Compound; Case; Theory; Remark; Result
amorphous SiO2 functionalized with Si-CH3 at 4.1 groups per nm²; etch step (*O)2Si(CH3)2 + HF(g) + HF(g) → (*O)2SiF(CH3) + CH4(g) + HF(g) (HF replacing CH3, with a second HF as the proton's relay), central Si with r(Si–O) = 1.64, 1.65 Å and r(Si–C) = 1.84, 1.85 Å before reaction, scissile bond 1.85 Å, A_cell = 1.45 nm²; HSE06-D3(BJ)//r2SCAN+rVV10; "one patch of a glass that a learned potential made; one site of one small amorphous model"; "calculated gap of the thin slab with its surface states (before the step) 6.96 eV; highest occupied level of the slab (before the step, relative to vacuum) -7.94 eV; lowest unoccupied level of the slab (before the step, relative to vacuum) -0.98 eV; calculated gap of the thin slab with its surface states (at the transition state) 7.38 eV"
silicon (100) surface in the 2×1 reconstruction with one chlorine atom at each end of every dimer; "etch step (*Si)2CCl2 + HCl(g) → (*Si)CHCl2 + *SiCl (HCl breaking the C-Si back bond; once the site has reacted with 1 Cl2; C in place of the reacting Si atom), 1.18 nm² slab model"; r2SCAN+rVV10; "includes the strain of a crowded layer; its k-points omit Γ, so the gap may be too wide"; "calculated gap of the thin slab with its surface states (before the step) 1.51 eV; calculated gap of the thin slab with its surface states (at the transition state) 1.26 eV; calculated gap of the thin slab with its surface states (with the products adsorbed) 1.62 eV"